[PBE] orthorhombic PtPdSi2 (space group Pmn2_1): ΔE_f = -0.61 eV per atom
[PBEsol] trigonal GeSiCSn (space group P3m1): ΔE_f = 0.50 eV per atom
[PBE+U] monoclinic AgNi2F7 (space group C2/c): ΔE_f = -1.85 eV per atom
[PBE+D3(BJ)] La2ZnPbO6 (space group P4/mmm) (remark: doubtful: it includes the strain energy of another functional's geometry): ΔE_f = -1.99 eV per atom
[PBE] MnFePtNi5 (space group Pmmm): ΔE_f = -0.16 eV per atom
[PBE+D3(BJ)] In3B5N8 (space group P3m1): ΔE_f = 0.19 eV per atom
[PBE+U] Ba6Cr5O15 (space group R32): ΔE_f = -2.66 eV per atom
[SevenNet-l3i5 (machine-learned potential)] trigonal NbVC (space group P3m1): ΔE_f = -0.41 eV per atom
[PBE] orthorhombic Ta2MoO8 (space group Cmmm): ΔE_f = -2.50 eV per atom
[revPBE] Mg6Se5Te (space group P3m1) (remark: doubtful: it includes the strain energy of another functional's geometry): ΔE_f = -1.17 eV per atom
[PW91] orthorhombic Tl2Ga2SeTe3 (space group Fmm2) (remark: doubtful: it includes the strain energy of another functional's geometry): ΔE_f = -0.40 eV per atom
[r2SCAN] tetragonal InCuO (space group P4_222): ΔE_f = -0.51 eV per atom
[PBE] rhombohedral LuIn2AlO6 (space group R3) (remark: doubtful: it includes the strain energy of another functional's geometry): ΔE_f = -2.29 eV per atom
[PBEsol] orthorhombic HfMoNb2N4 (space group Pmm2): ΔE_f = -1.30 eV per atom
[MACE-MPA-0+D3(BJ) (machine-learned potential)] HfZr3O8 (space group Cm): ΔE_f = -3.54 eV per atom
[r²SCAN+rVV10] rhombohedral ordered AgBr0.5I0.5 (space group R3m) (remark: doubtful: it includes the strain energy of another functional's geometry): ΔE_f = -0.47 eV per atom